First-principles data

crystal & symmetry & case & functional & remark & result \\
\hline
ScCo2Ag & P4/mmm & - & WC & - & near-Fermi-level density of states (DOS, window half-width ≈ 0.2 eV) 1.000 states/eV per atom; mean carrier speed at the Fermi energy 2.227 10⁵ m/s; electron spin polarization in an energy window around E$_F$ -86.08 %; largest local magnetic moment (spin contribution) 1.013 μ_B \\
VMo$_3$ & Fm-3m & with the lattice vectors of VCr$_3$ & GGA-PBEsol & - & near-Fermi-level density of states (DOS, window half-width ≈ 0.2 eV) 0.477 states/eV per atom; mean carrier speed at the Fermi energy 7.723 10⁵ m/s \\
TaPd & P4/nmm & -1.5% biaxial strain in the (001) plane & HISS & - & near-Fermi-level density of states (DOS, window half-width ≈ 0.2 eV) 0.323 states/eV per atom; strain energy E$_s$ 7.614 meV per atom; ⟨σ$_∥$⟩ (tension positive) -5.081 GPa \\
SrCd$_3$Ga & I4mm & - & DFT-LDA & - & near-Fermi-level density of states (DOS, window half-width ≈ 0.2 eV) 0.454 states/eV per atom \\
Si$_5$C & P3m1 & under 4 GPa & GGA-PBEsol & - & near-Fermi-level density of states (DOS, window half-width ≈ 0.2 eV) 0.159 states/eV per atom \\
W$_2$Ru$_3$Al & P4/mmm & - & optB88-vdW & - & near-Fermi-level density of states (DOS, window half-width ≈ 0.2 eV) 0.836 states/eV per atom \\
AuInSn & P6$_3$mc & - & AM05 & - & near-Fermi-level density of states (DOS, window half-width ≈ 0.2 eV) 0.436 states/eV per atom \\
NbRuMo$_2$ & P4/mmm & - & r2SCAN meta-GGA & - & near-Fermi-level density of states (DOS, window half-width ≈ 0.2 eV) 1.042 states/eV per atom; mean carrier speed at the Fermi energy 3.881 10⁵ m/s \\
CuAsSe & P-3m1 & - & optB86b-vdW & - & near-Fermi-level density of states (DOS, window half-width ≈ 0.2 eV) 0.308 states/eV per atom \\
MoV$_2$S$_6$ & R-3 & - & r2SCAN+rVV10 & - & near-Fermi-level density of states (DOS, window half-width ≈ 0.2 eV) 0.561 states/eV per atom; Hill-averaged shear modulus G$_H$ 35.19 GPa; VRH-averaged elastic modulus E 85.35 GPa; C11 185.8 GPa; C12 24.51 GPa; C13 20.41 GPa \\
TiNb$_2$Al$_2$ & P4/mbm & with the lattice vectors of TiMo$_2$Al$_2$ & HSE06 hybrid DFT & - & near-Fermi-level density of states (DOS, window half-width ≈ 0.2 eV) 0.522 states/eV per atom \\
Ni2Al & Fd-3m & - & optB88-vdW & - & near-Fermi-level density of states (DOS, window half-width ≈ 0.2 eV) 1.121 states/eV per atom \\
Pt3Pd5 & R-3m & - & DFT-LDA & - & near-Fermi-level density of states (DOS, window half-width ≈ 0.2 eV) 2.071 states/eV per atom \\
TiCr$_5$Ga$_2$ & P-4m2 & - & HSE06 hybrid DFT & - & near-Fermi-level density of states (DOS, window half-width ≈ 0.2 eV) 0.413 states/eV per atom \\
RuNiRh & I4mm & - & r2SCAN meta-GGA & - & near-Fermi-level density of states (DOS, window half-width ≈ 0.2 eV) 1.250 states/eV per atom; mean carrier speed at the Fermi energy 3.695 10⁵ m/s; direction-averaged Drude plasma frequency 6.816 eV; ab-plane unscreened plasma frequency 7.141 eV; unscreened plasma frequency along c 6.114 eV; ρ × λ (directional average) 5.060 10⁻¹⁶ Ω m² \\
Zr$_5$Al & Cmmm & - & LDA (VWN) & doubtful: the average over energy may be far from the value at the Fermi level itself, and can even change the other way & near-Fermi-level density of states (DOS, window half-width ≈ 0.2 eV) 1.135 states/eV per atom \\
Pt$_5$GaP & P4/mmm & with the lattice vectors of Pt$_5$SnP & SCAN & - & near-Fermi-level density of states (DOS, window half-width ≈ 0.2 eV) 0.201 states/eV per atom \\
indium(I) sulfide (In$_2$S) & Cmcm & -4.5% biaxial strain parallel to (001), zero out-of-plane strain & r2SCAN meta-GGA & - & near-Fermi-level density of states (DOS, window half-width ≈ 0.2 eV) 0.203 states/eV per atom; strain energy E$_s$ 48.78 meV per atom; ⟨σ$_∥$⟩ (tension positive) -8.016 GPa \\
ordered Hf$_{0.5}$Zr$_{0.5}$As$_{0.5}$P$_{0.5}$ & P6$_3$mc & - & LDA (VWN) & - & near-Fermi-level density of states (DOS, window half-width ≈ 0.2 eV) 0.256 states/eV per atom \\
Ti3Ni2Au3 & P-62m & - & GGA-PBEsol & - & near-Fermi-level density of states (DOS, window half-width ≈ 0.2 eV) 0.810 states/eV per atom; Hill-averaged shear modulus G$_H$ 64.89 GPa; VRH-averaged elastic modulus E 173.0 GPa; C11 289.6 GPa; C12 134.6 GPa; C13 128.2 GPa \\
Hf$_2$ZnN & P6$_3$/mmc & - & GGA-PBEsol & - & near-Fermi-level density of states (DOS, window half-width ≈ 0.2 eV) 0.401 states/eV per atom \\
AlNi2In & P63/mmc & - & HSE12 & - & near-Fermi-level density of states (DOS, window half-width ≈ 0.2 eV) 0.282 states/eV per atom \\
SrAu$_3$Zn$_2$ & P6/mmm & - & r2SCAN+rVV10 & - & near-Fermi-level density of states (DOS, window half-width ≈ 0.2 eV) 0.368 states/eV per atom \\
Y$_3$Zn$_2$Si & P4/mmm & with the lattice vectors of Y$_3$Zn$_2$Ga & HSE06 hybrid DFT & - & near-Fermi-level density of states (DOS, window half-width ≈ 0.2 eV) 0.433 states/eV per atom \\
cupric oxide (CuO) & P4$_2$/mmc & - & HSE06 hybrid DFT & - & near-Fermi-level density of states (DOS, window half-width ≈ 0.2 eV) 0.374 states/eV per atom; mean carrier speed at the Fermi energy 4.020 10⁵ m/s \\
CdPtSn & F-43m & - & HSE06 hybrid DFT & - & near-Fermi-level density of states (DOS, window half-width ≈ 0.2 eV) 0.341 states/eV per atom; mean carrier speed at the Fermi energy 12.50 10⁵ m/s \\
Ag$_5$In & R32 & - & GGA-PBEsol & - & near-Fermi-level density of states (DOS, window half-width ≈ 0.2 eV) 0.290 states/eV per atom; Hill-averaged shear modulus G$_H$ 27.83 GPa; VRH-averaged elastic modulus E 77.01 GPa; C11 150.1 GPa; C12 105.9 GPa; C13 73.48 GPa \\
zirconium ditelluride (ZrTe$_2$) & R-3m & uniaxial strain ε = -2.4% along [11-20] & DFT-LDA & - & near-Fermi-level density of states (DOS, window half-width ≈ 0.2 eV) 0.312 states/eV per atom; mean carrier speed at the Fermi energy 4.990 10⁵ m/s \\
Ti2BN & Cmcm & - & r2SCAN meta-GGA & - & near-Fermi-level density of states (DOS, window half-width ≈ 0.2 eV) 0.353 states/eV per atom \\
Hf$_2$Mo & Cmcm & - & GGA-PBEsol & - & near-Fermi-level density of states (DOS, window half-width ≈ 0.2 eV) 1.158 states/eV per atom; Hill-averaged shear modulus G$_H$ 47.33 GPa; VRH-averaged elastic modulus E 127.2 GPa; Poisson's ratio ν$_H$ in the Hill approximation 0.343; longitudinal wave velocity of the polycrystalline aggregate 3.891 km s⁻¹; transverse wave speed c$_T$ in a polycrystalline solid 1.901 km s⁻¹ \\
MgTiPd2 & Fm-3m & on the lattice of MgHfPd2 & rVV10 & - & near-Fermi-level density of states (DOS, window half-width ≈ 0.2 eV) 0.999 states/eV per atom; mean carrier speed at the Fermi energy 3.371 10⁵ m/s \\
ZrNbMoCu & F-43m & on the lattice of ZrNbMoIr & TM & - & near-Fermi-level density of states (DOS, window half-width ≈ 0.2 eV) 0.902 states/eV per atom; mean carrier speed at the Fermi energy 3.694 10⁵ m/s \\